Calculations on the reaction H2O(g) → OH* + H* (dissociative adsorption; OH goes to the Si atom and H to the Ge atom) at the two atoms of one dimer (bare Si and bare Ge) on 2×1-reconstructed clean Si(001) (2.36 nm² cell) with transition-state theory on rev-vdW-DF2//r2SCAN+rVV10 (remark: r2SCAN+rVV10 missed its lab check on barriers) yield a log10 of the rate constant in s⁻¹ from the adsorbed state at 800 °C of 10.6 and a log10 of the rate constant in s⁻¹ from the adsorbed state at 1000 °C of 11.0. Calculations on the reaction O-H* + O-SiH3* → (O)2SiH2* + H2 (later ligand exchange; following O-H* + SiH3(NiPr2) → O-SiH3* + HNiPr2; the grafted Si is bonded to one O of the surface) on amorphous SiO2 surface bearing 4.1 OH groups per nm² (1.45 nm² cell) with transition-state theory on r2SCAN+rVV10 (remark: this method missed its lab check on barriers; one patch of a glass that a learned potential made) yield a log10 of the rate constant in s⁻¹ at 100 °C of -2.5, a log10 of the rate constant in s⁻¹ at 200 °C of 0.3, a log10 of the rate constant in s⁻¹ at 300 °C of 2.1 and a log10 of the rate constant in s⁻¹ at 400 °C of 3.4. Calculations on the reaction Ge2H6(g) → GeH3* + GeH3* (dissociative adsorption) at the two atoms of one dimer (bare Si and bare Si) on otherwise Br-covered Si(001)-2×1 (2.36 nm² cell) with transition-state theory on rev-vdW-DF2//r2SCAN+rVV10 (remark: r2SCAN+rVV10 missed its lab check on barriers; a lower path may exist) yield a log10 of the rate constant in s⁻¹ from the adsorbed state at 800 °C of 9.2 and a log10 of the rate constant in s⁻¹ from the adsorbed state at 1000 °C of 9.6.